| compound | symmetry | system | theory | remark | E_surf [J/m2] |
|---|---|---|---|---|---|
| Ni2AlSi3 (01-16) surface | P-3m1 | no spin | DFT (r2SCAN) | - | 1.43 |
| NbS (niobium(II) sulfide) | I4_1md | (112)-oriented surface | DFT (r2SCAN) | - | 1.09 |
| Sr3HfO5 (001) surface | P4/mbm | - | r²SCAN+rVV10 | - | 0.89 |
| delafossite CuCoO2 (01-15) surface | R-3m | no spin | r²SCAN+U | - | 1.79 |
| RaB2O4 (10-17) surface | R-3c | - | r²SCAN+rVV10 | - | 0.56 |
| Ti2RuIr2Ge2 (111) surface | I-42d | - | DFT (r2SCAN) | may be polar | 2.21 |
| Ba2TiTaO6 | Fm-3m | (110) surface | DFT (r2SCAN) | - | 1.37 |
| SrPoO3 (011) surface | Pna2_1 | - | DFT (r2SCAN) | - | 0.70 |
| Fe8Ga (60-1) surface | C2/m | - | DFT (r2SCAN) | - | 2.35 |
| rock-salt chromium mononitride (311) surface | Fm-3m | - | r²SCAN+rVV10 | - | 3.11 |
| ScAg3Hg2 | P-62m | (0001) surface | DFT (r2SCAN) | - | 0.78 |
| GdRh3 (11-20) surface | R-3m | - | DFT (r2SCAN) | - | 1.95 |
| TaNb4S4 | Pm | (20-1) surface | DFT (r2SCAN) | - | 1.25 |
| Co5Rh6Si (113) surface | P4/mmm | - | DFT (r2SCAN) | - | 2.05 |
| YPtAlO5 (100) surface | Pbam | - | DFT (r2SCAN) | - | 1.36 |
| GdBi5Ge6Te15 (10-10) surface | P31m | - | r²SCAN+rVV10 | - | 0.49 |
| YOsIr (110) surface | Imma | - | DFT (r2SCAN) | - | 2.23 |
| Li5Ag5Sc6In4O20 (130) surface | C2/m | - | DFT (r2SCAN) | - | 1.24 |
| MgIn4Al2SiP8 (021) surface | P2 | - | r²SCAN+rVV10 | - | 0.95 |
| YRhO3 (011) surface | Pnma | - | DFT (r2SCAN) | - | 2.02 |
| LaRhO3 | Pnma | (011) surface | DFT (r2SCAN) | - | 1.67 |
| Rb2BaSiO4 (110) surface | P2_13 | - | DFT (r2SCAN) | - | 0.53 |
| Sc2SiO5 (scandium monosilicate) | P-1 | (010)-oriented surface | DFT (r2SCAN) | - | 1.05 |
| Tl2S3 (thallic sulfide) | R-3m | (11-26)-oriented surface | r²SCAN+rVV10 | perhaps lowered by a distortion | 0.37 |
| alpha-Ta3Ge (110) surface | - | - | DFT (r2SCAN) | - | 2.20 |
| Li2Ta5Os3Ir3Al2Sn3 (42-1) surface | C2 | - | DFT (r2SCAN) | may be polar | 2.20 |
| YZn3P3 (10-10) surface | P6_3/mmc | - | DFT (r2SCAN) | - | 0.66 |
| SiTe2 | I213 | (110) surface | r²SCAN+rVV10 | - | 0.26 |
| Ag2BeSnSe4 (110) surface | I-4 | - | r²SCAN+rVV10 | - | 0.78 |
| Ca5MgHfO8 (211) surface | Immm | - | DFT (r2SCAN) | may be polar | 1.41 |
| Pd2Ag4Sn | Cmmm | (171) surface | r²SCAN+rVV10 | - | 1.22 |
| Ti2Mo4CoAl (10-11) surface | R-3m | - | DFT (r2SCAN) | - | 2.70 |